According to r2SCAN, a Zn atom (bonded to 4 O; 3.31 Å from the defect) at interstitial H (charge -1; as a hydroxyl; nearest metals Zn at 2.4 Å, Zn at 2.4 Å, Zn at 2.5 Å, Ga at 2.6 Å and Zn at 2.8 Å) in amorphous Ga-Zn-O with Ga:Zn = 1:5 (remark: not checked against measurements; a learned potential made the glass; metals trap two of the electrons, and in HSE06 such forms are almost never as stable as charge +1; without the cell's charged background, about 0.2 eV higher per unit of positive charge; with the core hole its sign may differ) has an initial-state contribution to the Zn 1s binding energy shift from the average over Zn atoms in the defect-free film of 0.01 eV and a change in the atom's initial-state Zn 1s binding energy on introducing the defect of 0.00 eV.